First-principles data

## Ba₂SrZn, slab model of the (110) surface, about 8 Å thick, with Rb for the outermost Ba
optB88-vdW results
density of states within about 0.2 eV of the Fermi level: 0.834 states/eV per atom

## ordered ScSe₀.₈S₀.₂ (space group Immm), (010) facet, 10.7 Å film
HSE06 results
density of states within about 0.2 eV of the Fermi level: 0.515 states/eV per atom

## ScNbC₂ (space group P6₃/mmc)
BLYP results
density of states within about 0.2 eV of the Fermi level: 0.184 states/eV per atom

## La₂GaAl₂Ge (space group P6̄m2), (112̄0) facet, 8.6 Å film
PBEsol results
density of states within about 0.2 eV of the Fermi level: 0.814 states/eV per atom